First-principles data

| Crystal | System | Functional | Remark | Result |
|---|---|---|---|---|
| a-SiO2 with a surface OH coverage of 4.1 per nm² | reaction [C6H5O3P]H* + HfCl4 → [C6H5O3P]HfCl3* + HCl at a full inhibitor layer of phenylphosphonic acid (bound by PhPO3H2 + OH* → PC6H6O3* + H2O; 3.4 per nm²), 1.45 nm² cell, gas at 10 Pa | transition-state theory on ωB97M-V//r2SCAN+rVV10 | not checked against measurements; a chelated product may be lower; no saddle was found; one patch of a glass that a learned potential made; the products lie above the transition state; the slab has a lower form; with estimated vibrations | lg(r_net / s⁻¹) per site, competing pathways excluded, T = 150 °C -3.6 |
| clean W(110) surface | reaction HfCp(NMe2)3 → C11H22HfN3* + H* (by C-H scission; HfCp(NMe2)3 = (cyclopentadienyl)tris(dimethylamido)hafnium) at a full inhibitor layer of aniline (bound by aniline → C6H6N* + ½ H2; 2.7 per nm²), 1.48 nm² cell | optB88-vdW//r2SCAN+rVV10 | not checked against measurements; a product has no bond to the surface, and might desorb | energy change of reaction from isolated reactants to adsorbed products -0.15 eV |
| chlorinated monoclinic HfO2(-111) slab with a terminal Cl density of 2.3 nm⁻² and a bridging Cl density of 6.9 nm⁻² | reaction Cl* + Hf(MeCp)2Me(OMe) → Me* + Hf(MeCp)2Cl(OMe) (Hf(MeCp)2Me(OMe) = methoxo(methyl)bis(methylcyclopentadienyl)hafnium), 1.31 nm² cell | r2SCAN+rVV10 | includes the strain of a crowded layer | atoms-in-molecules (AIM) charge of the reacting Cl atom at the transition state -0.70 e; atoms-in-molecules (AIM) charge of the reacting C atom at the transition state -0.48 e |
| F-terminated TiN(111) (a full F monolayer on the sites of the next N layer) | reaction Ru(dmbd)(CO)3 → Ru(dmbd)(CO)2* + CO (Ru(dmbd)(CO)3 = tricarbonyl(2,3-dimethylbutadiene)ruthenium), 0.93 nm² cell, gas at 10 Pa | transition-state theory on optB88-vdW//r2SCAN+rVV10 | r2SCAN+rVV10 missed its lab check on sticking probabilities; a higher saddle may lie on the way; an upper limit; the final products' energy is unknown; the product isn't quite the equation's | lg(r_net / s⁻¹) per site, competing pathways excluded, T = 150 °C -11.8; lg(r_net / s⁻¹) per site, competing pathways excluded, T = 250 °C -9.6; lg(r_net / s⁻¹) per site, competing pathways excluded, T = 350 °C -8.1; lg(r_net / s⁻¹) per site, competing pathways excluded, T = 450 °C -6.9 |
| clean Ru(0001) surface | reaction Hf(NMe2)4 → C8H23HfN4* + H* (by C-H scission; Hf(NMe2)4 = tetrakis(dimethylamido)hafnium) at a full inhibitor layer of 1,2-ethanedithiol (bound by ethanedithiol → C2H5S2* + ½ H2; 3.2 per nm²), less one molecule per cell,, 1.57 nm² cell | r2SCAN+rVV10 | - | TS bond length of the reacting C–H pair 1.52 Å; TS bond length of the reacting H–Ru pair 1.65 Å; TS bond length of the reacting C–Ru pair 2.30 Å |
| bare Cu(111) | reaction [C6H6N]* + Hf(MeCp)2Me2 → Me* + [C6H6N]Hf(MeCp)2Me (Hf(MeCp)2Me2 = dimethylbis(methylcyclopentadienyl)hafnium) at a full inhibitor layer of aniline (bound by aniline → C6H6N* + ½ H2; 5.4 per nm²), 1.48 nm² cell | rev-vdW-DF2//r2SCAN+rVV10 | not checked against measurements; a surface atom is drawn up, over an unknown barrier; the separated products may be too high | reaction energy from the separated reactants to the separated products 1.74 eV |
| a-InGaZnO4 with a surface OH coverage of 6.9 per nm² | reaction Hf(MeCp)2Me(OMe) → Hf(MeCp)2(OMe)* + Me* (with one of the surface's OH pulled off it and onto the Hf in the product's settled form, so that the unit has no bond to the surface; Hf(MeCp)2Me(OMe) = methoxo(methyl)bis(methylcyclopentadienyl)hafnium), 1.16 nm² cell | ωB97M-V//r2SCAN+rVV10 | not checked against measurements; a product has no bond to the surface, and might desorb; one patch of a glass that a learned potential made; the slab has a lower form | reaction energy with the products still adsorbed and the surface annealed, referenced to the separated reactants -2.46 eV |
| amorphous Al2O3 with 7.2 F per nm² | reaction Ru(PhEt)(Et-chd) → Ru(PhEt)* + Et-chd (Ru(PhEt)(Et-chd) = (1-ethyl-1,4-cyclohexadiene)(ethylbenzene)ruthenium), 1.11 nm² cell, gas at 10 Pa | transition-state theory on rev-vdW-DF2//r2SCAN+rVV10 | not checked against measurements; one patch of a glass that a learned potential made; the slab has a lower form | Arrhenius activation energy for product desorption into the gas phase at 250 °C 0.35 eV; 250 °C desorption rate constant of the gaseous product, as log10(k/s⁻¹) 13.0 |
| pristine NiAl(110) | reaction [C4H9S]* + Ru(EtCp)2 → EtCp* + [C4H9S]Ru(EtCp) (Ru(EtCp)2 = bis(ethylcyclopentadienyl)ruthenium) at a full inhibitor layer of butanethiol (bound by BuSH → C4H9S* + ½ H2; 6.5 per nm²), less one molecule per cell,, 0.92 nm² cell, gas at 10 Pa | transition-state theory on rev-vdW-DF2//r2SCAN+rVV10 | not checked against measurements; a lower path may exist; an inhibitor lifts off the surface, over an unknown barrier; from a constrained structure, not a true saddle; the final products' energy is unknown; the reference layer relaxed to a lower form; with estimated vibrations | lg(r_net / s⁻¹) per site, competing pathways excluded, T = 150 °C -67.8; lg(r_net / s⁻¹) per site, competing pathways excluded, T = 250 °C -55.0; lg(r_net / s⁻¹) per site, competing pathways excluded, T = 350 °C -46.2 |
| amorphous Si3N4 with surface densities of 4.3 NH2 and 4.3 NH per nm² | reaction N-H* + Hf(NMe2)4 → N-Hf(NMe2)3* + HNMe2 (Hf(NMe2)4 = tetrakis(dimethylamido)hafnium) at a full inhibitor layer of octylphosphonic acid (bound by OctPO3H2 + NH2* → PC8H18O3* + NH3; 4.3 per nm²), less one molecule per cell,, 1.16 nm² cell, gas at 10 Pa | transition-state theory on optB88-vdW//r2SCAN+rVV10 | not checked against measurements; from a constrained structure, not a true saddle; its edge-sharing tetrahedra may be unusually reactive; one patch of a glass that a learned potential made; the reference layer relaxed to a lower form; the slab has a lower form; with estimated vibrations | log10 k_fwd (k_fwd in s⁻¹, adsorbed reactant) at 250 °C -44.3 |
| clean Mo(110) surface | Si(NCO)4 adsorbed on a full inhibitor layer of aniline (bound by aniline → C6H6N* + ½ H2; 2.6 per nm²), 1.54 nm² cell | transition-state theory on r2SCAN+rVV10 | not checked against measurements; with estimated vibrations | Arrhenius activation energy for molecular desorption (250 °C) 0.67 eV; log10(A_des / s⁻¹) for molecular desorption at 250 °C 17.8; log10 of the molecular desorption rate constant in s⁻¹ at 150 °C 9.7; log10 of the molecular desorption rate constant in s⁻¹ at 250 °C 11.3; log10 of the molecular desorption rate constant in s⁻¹ at 350 °C 12.3 |